Simulation summary

r²SCAN run on ScMg₃Au₂ (1 2 1) in Pmc2₁ finished: surface energy = 1.07 J/m²
r2SCAN+U run on Ag₇V₁₈O₄₈ in P1 finished: energy of formation = -2.05 eV per atom
r2SCAN+rVV10 run on TaRhSi in Pnma, (001) surface finished: surface energy = 3.14 J/m²
r²SCAN run on Tb₂MgGa₂ in P4/mbm finished: density = 6.83 g/cm³, energy above competing phases = 19 meV/atom, states at Fermi level = 0.62 per eV per atom
r²SCAN run on MgAg₆Zn₆ (213̄1) in R3̄ finished: work function = 4.32 eV
r²SCAN run on Li3Pd in Fm-3m, (221) surface (remark: perhaps lowered by a distortion) finished: surface energy = 0.67 J/m²
QSGW run on OsSbTe in P2₁/c finished: least direct gap by QSGW = 1.53 eV
r²SCAN run on Sc₃As₂Se (0 1 0) in Immm finished: surface energy = 0.67 J/m²
G0W0@r2SCAN run on Sr₃GaN₃ in P6₃/m finished: calculated band gap by G0W0 = 1.43 eV
r²SCAN run on NaCeFe₄As₄ in Cmmm finished: shear modulus = 26 GPa, Young's modulus = 69 GPa
r2SCAN+rVV10 run on zabuyelite (Li2CO3) in C2/c, (001) surface finished: ionization potential = 6.42 eV
r²SCAN run on Cu₂ZnSiSe₄ (copper zinc silicon selenide) in Pmn2₁ finished: density = 5.27 g/cm³, energy above competing phases = 4 meV/atom, cohesive energy = 3.49 eV/atom [observed: density 5.25 g/cm³ (orthorhombic wurtz-stannite, calculated from X-ray cell)]